Simulation summary

Task: estimate the r²SCAN result for P42/nmc tetragonal ZrO₂ containing 6.25% germanium on the metal sites (clamped to the polar phase's (001) plane at +3% biaxial strain, in its own lowest orientation, one quasi-random Zr30Ge2O64 cell) (remark: not checked against measurements; the tetragonal cell is distorted, and is tetragonal only on average).
Answer: minimum pseudocubic lattice parameter 5.087 angstrom, pseudocubic lattice parameter b_pc, with a_pc ≤ b_pc ≤ c_pc 5.205 angstrom and maximum pseudocubic lattice parameter 5.478 angstrom

Q: What does GGA-PBEsol give for m-phase ZrO₂ (P21/c) with a tin content of 6.25% of all cations (stress-free, one quasi-random Zr30Sn2O64 cell) (remark: not checked against measurements)?
A: The minimum pseudocubic lattice parameter is 5.128 angstrom, the pseudocubic lattice parameter b_pc, with a_pc ≤ b_pc ≤ c_pc is 5.203 angstrom and the maximum pseudocubic lattice parameter is 5.305 angstrom.

Task: estimate the r²SCAN result for monoclinic (P21/c) ZrO2 with Sr on 6.25% of the cation sites and compensating vacancies on 3.12% of the O sites, with the dopants filling adjacent cation planes in turn, normal to the polar phase's b axis (stress-free, Zr30Sr2O62 cell) (remark: not checked against measurements).
Answer: minimum pseudocubic lattice parameter 5.161 angstrom, pseudocubic lattice parameter b_pc, with a_pc ≤ b_pc ≤ c_pc 5.256 angstrom and maximum pseudocubic lattice parameter 5.345 angstrom

Q: What does LDA give for HfO₂ in the monoclinic P21/c structure with 3.12% O-site vacancies, uncompensated (stress-free, Hf32O62 cell) (remark: not checked against measurements)?
A: The minimum pseudocubic lattice parameter is 5.043 angstrom, the pseudocubic lattice parameter b_pc, with a_pc ≤ b_pc ≤ c_pc is 5.140 angstrom and the maximum pseudocubic lattice parameter is 5.203 angstrom.